First-principles data

Lu/Nb co-doped tetragonal HfO₂ (P42/nmc) with 12.5% Lu and 12.5% Nb on the cation sites, zero pressure, one Hf₂₄Lu₄Nb₄O₆₄ SQS | r2SCAN+rVV10 | mean net Bader charge of Lu: 2.24 e | mean net Bader charge of Hf: 2.74 e | mean net Bader charge of Nb: 2.84 e | mean net Bader charge of O: -1.35 e
Lu/Ta co-substituted Hf₀.₅Zr₀.₅O₂ (monoclinic, P21/c) with cation fractions of 12.5% and 12.5%, respectively, zero pressure, one Hf₁₂Zr₁₂Lu₄Ta₄O₆₄ SQS | r2SCAN+rVV10 | mean net Bader charge of Lu: 2.21 e | mean net Bader charge of Hf: 2.72 e | mean net Bader charge of Zr: 2.68 e | mean net Bader charge of Ta: 3.03 e | mean net Bader charge of O: -1.34 e